Calculated properties

formula, space group, case, functional, remark, result
reaction of the HF₂⁻ anion with Ge(SiH₃)₃–OH (model compound for SiGe) that cleaves the Ge–O linkage in water, -, "explicit solvation by 3 further H2O, 1 mol dm⁻³ etchant, by an associative mechanism", ωB97M-V/SMD//B3LYP-D4, this method missed its lab check, electronic energy of the reactant complex relative to the separated reactants -36.4 kJ/mol; electronic energy of the first transition state relative to the separated reactants (Ge-F forms and 2 H transfers) 3.2 kJ/mol; electronic energy of the intermediate relative to the separated reactants (adduct) -45.8 kJ/mol; electronic energy of the product complex relative to the separated reactants -64.3 kJ/mol
a 4-atom Sb cluster on monolayer 1T-PtSe2, -, "lowest form found, unreacted with the surface", HSE06+D3(BJ)//r²SCAN+rVV10, the same calculation in r2SCAN+rVV10 missed its lab check; the intact adatom is only metastable, binding energy per atom against isolated adatoms (positive if bound) 1.79 eV
InGaZnO₄ (indium gallium zinc oxide), "P2/m, monoclinic", "zinc-on-gallium antisite paired with a substitutional nitrogen impurity at the oxygen site (Zn_Ga–N_O), cation-ordered model, O sublattice site surrounded by 2 Ga + 2 Zn at 1.99 Å on average, spin moment 2 μB at charge +2 and 1 μB at charge +1, higher-energy local minimum at charge +2", HISS, one charge is never the lowest (negative U), mass-weighted displacement ΔQ between the charge states (+2/+1) 4.51 amu^½ Å; largest displacement of an atom between the charge states (+2/+1) 0.36 Å
C-type Dy₂O₃, -, "substitutional selenium impurity at the oxygen site (Se_O), using elemental reference phases for the atomic chemical potentials", r²SCAN with HSE06 band edges, the guest's 4f shell is frozen; not checked against measurements, formation energy with Fermi level in mid gap 4.85 eV; most stable charge with Fermi level in mid gap 0.00 e
wurtzite GaN, -, "substitutional cobalt impurity at the gallium site (Co_Ga), charge +1, spin 5/2, about C3v symmetry, nucleus: N with 1 Co at 1.90 Å and 3 Ga at 1.99 Å, 1.9 Å from the atom with the most spin", HSE06, -, principal ¹⁴N hyperfine value (smallest in size) 5.79 MHz; principal ¹⁴N hyperfine value (middle in size) 5.79 MHz; principal ¹⁴N hyperfine value (largest in size) 11.1 MHz; core-polarization part of the isotropic ¹⁴N hyperfine coupling -3.76 MHz
"fluorinated monoclinic ZrO2(-111), with 18.0 F per nm²", -, "reaction Zr(CF3COO)3* + F* → Zr vacancy + ZrF(CF3COO)3(g) at a top Zr atom (originally bonded to 6 F; already out on the surface, 6.4 Å from its lattice site), in a rebuilt form of the surface, 1.33 nm² cell", ωB97M-V//r²SCAN+rVV10, "not checked against measurements; includes a rearrangement of the surface; the surface has many rebuilt forms, and lower ones may exist; the surface is metastable, as it has a lower form", desorption energy of the etch product 4.21 eV
the gas-phase abstraction SnCl4 + SiCl3 → SnCl3 + SiCl4, -, -, ωB97M-V//ωB97X-D3(BJ), -, Eckart tunneling factor at the highest transition state (100 °C) 1.1; Eckart tunneling factor at the highest transition state (200 °C) 1; Eckart tunneling factor at the highest transition state (300 °C) 1; Eckart tunneling factor at the highest transition state (400 °C) 1
Y-doped wurtzite ZnO with Y on 4.17% of cation sites and charge-compensating vacancies on 2.08% of cation sites, -, "σ = 0, single SQS configuration, Zn₄₅Y₂O₄₈", LDA, not checked against measurements, lattice constant a 3.204 Å; lattice constant c 5.137 Å